r2SCAN shifted to the HSE06 gap run on Rb2Pu3VO12 (P1) finished: calculated absorption edge offset above Eg = 0.11 eV, absorption threshold for vertical transitions at α = 10 μm⁻¹ = 4.00 eV, coefficient of direct absorption for 589 nm light = 0.00 per μm, ideal solar cell efficiency η (thickness L = 0.5 μm, direct absorption) = 8.1 %